DFT results

Al3InSc3N7 (Cm), neutral O interstitial defect, cell size N_atoms = 42
functional: HSE06
calculated maximum bandgap in the neighbourhood of the Fermi energy: 2.945 eV
calculated electronic gap between occupied and empty levels: 2.945 eV

TbNi2P2 (I4/mmm), (100) surface, 5.7 Å film
functional: PBEsol
net magnetic moment μ: 1.2 μB/atom

ScInAl6N8 (P3m1), neutral N vacancy (site 1 of 8), 64-atom cell
functional: r2SCAN
remark: doubtful
net spin magnetization integrated over the cell: 0.250 μ_B
largest local magnetic moment (spin contribution): 0.014 μ_B

Sr2RhPd3In4 (C222), Cd substituting for In (site 2 of 3), 1 in 12
functional: r2SCAN
energy of substitution: 0.4 eV

CaSrPbBaTe4 (P2/m)
functional: MACE-MPA-0 (machine-learned potential)
G_VRH: 20.94 GPa
VRH-averaged elastic modulus E: 52.30 GPa
highest Γ-point phonon frequency of the simulation cell: 145.4 cm-1
ΔE_mix vs. P2/m Ba2SrCaTe4 and P2/m Pb2SrCaTe4: 17.31 meV per atom
Poisson's ratio (Voigt–Reuss–Hill average): 0.249
polycrystalline P-wave velocity: 3.401 km s⁻¹

CuAg5(11-20) (P-3m1), film 8.5 angstroms in thickness
functional: LDA
remark: doubtful
N(E) within ~0.2 eV of EF: 0.217 states/eV per atom

Ti2WHfO8 (P-4m2)
functional: HISS
N(E) within ~0.4 eV of EF: 0.128 states/eV per atom

GaTa2C MAX phase, vanadium atom occupying a Ta lattice site, sublattice concentration 1/16
functional: r2SCAN
N(E) within ~0.4 eV of EF: 0.360 states/eV per atom

BiSn2Au6 (C2/c)
functional: r2SCAN
mean atomic volume: 22 Å^3/atom

Ba3Nb2TiO9 (P-3m1), neutral Ti-on-Nb antisite, 30-atom cell
functional: PBEsol
N(E) within ~0.4 eV of EF: 0.228 states/eV per atom

InHBr (C2/m)
functional: LDA
remark: doubtful: it includes the strain energy of another functional's geometry
ΔHf: -0.5 eV per atom

Y2Zr2N3 (P-1), neutral N vacancy (next to 3 Y and 3 Zr), 35-atom cell, from the pure elements
functional: LDA
remark: doubtful: it includes the strain energy of another functional's geometry
formation energy: 5.0 eV

ZnMg3Ca(001) (P21/m), film 7.8 angstroms in thickness
functional: PET-MAD-S 1.6 (machine-learned potential)
E_surf: 0.7 J m⁻²

GeSiO4 (Pc)
functional: r2SCAN
mean atomic volume: 15 Å^3/atom

Al2Pt8Rh(001) (C2/m), film 11.8 angstroms in thickness
functional: HSE06
workfunction: 4.8 eV

Sn2InAu2Sb (R3m), neutral vacancy on the Sb sublattice, supercell size: 24 atoms, reference: pure elements
functional: MS-B86bl
remark: doubtful: it includes the strain energy of another functional's geometry
formation energy: 0.4 eV